DFT results

MACE-MPA-0 (machine-learned potential) predicts that a neutral vanadium monovacancy (v$_\text{V}$) in Ti$_{3}$V$_{2}$Si$_{3}$ (space group No. 193) (32-atom supercell, referenced to the pure elements) has a ΔE$_{f}$ of 2.65 eV.

PBE predicts that a neutral F interstitial (F$_\text{i}$) in GeSiO$_{4}$ (space group No. 20) (24-atom supercell, referenced to the pure elements) has a ΔE$_{f}$ of 0.45 eV.

PBEsol predicts that a neutral Zr-on-Al antisite (Zr$_\text{Al}$) (site 1 of 3) in D023 ZrAl$_{3}$ (space group No. 139) (aluminum-rich, 40 atoms/cell) has a ΔE$_{f}$ of 3.84 eV.

PBE predicts that a neutral Hf monovacancy (V$_\text{Hf}$) (6-fold site) in Hf$_{2}$Mn (space group No. 227) (hafnium-rich, 24 atoms/cell) (remark: doubtful: it includes the strain energy of another functional's geometry) has a ΔE$_{f}$ of 2.44 eV.

PBE predicts that a neutral C interstitial in BaPtSi3 (space group I4mm) (25-atom cell, from the pure elements) (remark: doubtful: it includes the strain energy of another functional's geometry) has a ΔE$_{f}$ of 1.55 eV.

optB88-vdW gives a neutral Ge monovacancy (V$_\text{Ge}$) (site 1 of 10) in Ge$_{13}$Si$_{3}$ (space group No. 8) (germanium-rich, 32 atoms/cell) (remark: doubtful: it includes the strain energy of another functional's geometry) a ΔE$_{f}$ of 1.52 eV.

PBE+D3(BJ) gives a neutral Ti monovacancy (V$_\text{Ti}$) (next to 6 Te) in Ti$_{3}$Se$_{4}$Te$_{2}$ (space group No. 164) (36-atom supercell, referenced to the pure elements) (remark: doubtful) a ΔE$_{f}$ of 3.45 eV.

PBEsol predicts that a neutral O interstitial (O$_\text{i}$) in zircon-type LuPO$_{4}$ (36-atom supercell, referenced to the pure elements) has a ΔE$_{f}$ of 2.33 eV.

SevenNet-l3i5+D3(BJ) (machine-learned potential) gives a neutral Li interstitial (Li$_\text{i}$) in alpha-rhombohedral B (48-atom supercell, referenced to the pure elements) a ΔE$_{f}$ of -1.53 eV.

PET-MAD-S 1.6 (machine-learned potential) predicts that a neutral Ge-on-Si antisite (Ge$_\text{Si}$) (next to 2 Ge and 2 Si) in GeSi$_{2}$ (space group No. 12) (biaxial ε$_{∥}$ = -3% in (001) ({311} in cubic indices), 36 atoms/cell, Ge-rich chemical potentials) has a ΔE$_{f}$ of 0.09 eV.

MACE-MPA-0+D3(BJ) (machine-learned potential) gives a neutral N interstitial (N$_\text{i}$) in Ge$_{3}$N$_{4}$ (space group No. 220) (germanium-rich, 28 atoms/cell) a ΔE$_{f}$ of 3.56 eV.

PBE gives a neutral Pt monovacancy (V$_\text{Pt}$) in orthorhombic PtSi (in-plane strain: -2% biaxial, plane: (001), cell size: 32 atoms, μ_Pt at the Pt-rich limit) (remark: doubtful: it includes the strain energy of another functional's geometry) a ΔE$_{f}$ of 1.00 eV.